hexagonal ordered Hf0.25Zr0.75N (space group P-6m2), neutral hafnium on the zirconium site (HfZr) (site 2 of 2), 32-site supercell by OFR2 → average DOS within approximately ±0.4 eV of the Fermi level 0.265 states/eV per atom
triclinic Ba3Pt4Zn7 (space group P-1), neutral interstitial zinc (Zn_i), 28-atom supercell, elemental reference states by HSE06 (remark: doubtful: it includes the strain energy of another functional's geometry) → formation energy E_f 0.6 eV
trigonal CaSnTeO6 (space group P312), (11-20) slab, film thickness 10.6 Å by HISS → ionization potential (IP) 8.7 eV
rhombohedral BaCa2Mg2In2 (space group R-3m), germanium incorporated on the indium sublattice (GeIn), 1 out of 8 by r2SCAN → average DOS within approximately ±0.4 eV of the Fermi level 0.458 states/eV per atom